Calculated properties

orthorhombic perovskite ScAlO$_3$, (100) face, thickness t = 7.8 Å | HISS | calculated band gap 5.6 eV
monoclinic Al5 Co2 Ir2 Ni1 (P2/m), (110) face, thickness t = 7.9 Å | BEEF-vdW | calculated band gap 0.0 eV